DFT results

At the GFN1-xTB (tight binding) level, Mo2S3Se (P3m1) (+3% uniaxial strain along [1-100], other dimensions held) (remark: doubtful: it relaxed to a cell whose proportions differ from the given one's by over 8%; without LO-TO splitting) shows a highest optical phonon frequency at Γ of 388 1/cm.
According to HSE06@PBE, K2ClBr (R-3m) has a theoretical minimum vertical band gap of 5.814 eV.
At the r2SCAN+D3(BJ) level, InS (R3m, #160) shows a density ρ of 4.623 g/cm³, a ⟨dNN⟩ of 2.521 Å, a lattice constant a of 3.870 Å, a c-axis lattice parameter of 24.40 Å and an average distance from the S site to its 3 nearest neighbors of 2.521 Å. Experimentally, InS (Pnnm) has a density of 5.18 g/cm³.
At the PET-OMat-S (machine-learned potential) level, Ga5InP3Sb3 (Cm, #8) shows a formation energy from the elements of -0.19 eV per atom.
According to PBEsol, Pt3Al4 (C2/m) has an average first-shell bond length around the Pt site of 2.666 Å.
According to PBEsol, AlGaO3 (R32, #155) has a lattice constant a of 4.888 Å, a c-axis lattice parameter of 26.53 Å, a density ρ of 5.253 g/cm³, a ⟨dNN⟩ of 1.887 Å, a minimum first-shell coordination distance d_min of Ga of 1.901 Å and a distance from gallium to the furthest atom in its first coordination sphere of 2.080 Å.
According to PET-OMat-S (machine-learned potential), RuTaC2 (P4/mmm, #123) has an average volume per atom of 10.7 Å3/atom.
According to PBE+U, NiLi2F4 (Imma, #74) has a formation energy from the elements of -2.84 eV per atom.